With PBEsol on HSE06 geometries, we obtain for the Nᵢ–Mn_Ga center in wurtzite GaN (P6₃mc) (charge +1, spin 2, about Cs symmetry, nucleus: Ga with 4 N at 1.94 to 1.96 Å, 3.17 Å from the atom with the most spin, mean of 2 alike) (remark: a state with opposed spins is lower; not HSE06's ground state) a CQ(⁶⁹Ga) of 6.79 MHz and a net spin within the atom's Voronoi cell of 0.012 electrons.